DFT results

Calculations on a (100) film of VTaC2 (about 13 Å thick, with Nb for the outermost V) with HSEsol yield a computed band-gap energy of 0.0 eV.
Calculations on Pd4SiP [I41/amd] with MS-PBEl yield a computed band-gap energy of 0.0 eV.